According to r2SCAN+SOC, C7H11N3O2S (P-1) has a r2SCAN band gap with spin-orbit coupling of 2.34 eV.

At the r2SCAN+SOC level, γ-copper(I) bromide (F-43m) shows a r2SCAN band gap with spin-orbit coupling of 0.88 eV. As measured, it has a band gap of 2.96 eV (sphalerite, 298 K).

At the r2SCAN+SOC level, SrLaON (P4/mmm) shows a r2SCAN band gap with spin-orbit coupling of 0.43 eV.

At the r2SCAN+SOC level, lithium ethanethiolate (C2H5LiS) (P21/c) shows a r2SCAN band gap with spin-orbit coupling of 3.67 eV.